DFT results

| compound | method | density [g/cm3] | average nearest-neighbor distance [Å] | a-axis lattice constant [Å] | unit-cell parameter c [Å] | smallest separation between any germanium atom and another atom [Å] | experiment |
|---|---|---|---|---|---|---|---|
| rhombohedral germanium(II) telluride | GGA-PBEsol | 6.348 | 2.830 | 4.162 | 10.48 | 2.830 | density 6.14 g/cm³, a = 4.19, c = 10.6 Å (rhombohedrally distorted NaCl type) |